ordered PbS0.5Se0.5 in P4/nmm | TASK | directionally averaged hole effective mass (harmonic mean): 0.171 m₀
MnPd2Sb in P4/mmm, no spin | PBE | energy referenced to the solution from a ferromagnetic initial guess: 1227 meV per Mn atom
TiCrCN in R3m | revTPSS (remark: not the ground state; doubtful) | volume per atom: 9.3 Å^3/atom
γ-triphosphorus pentanitride in Imm2 | HSE06@PBE | calculated VBM–CBM gap: 4.11 eV [expt.: P3N5 (amorphous): optical gap = 5.1 eV (film, approximate value)]